First-principles data

Crystal, Space group, Case, Functional, Electronic DOS in a window of about ±0.4 eV centered on the Fermi energy [states/eV per atom], Spin polarisation near the Fermi level [%], net μ_spin per cell [μ_B], Largest on-site spin moment [μ_B]
MoIr₂Co, No. 63, "neutral Ir on the Mo site, cell size N_atoms = 32", r²SCAN+rVV10, 0.630, 13.66, 13.92, 1.698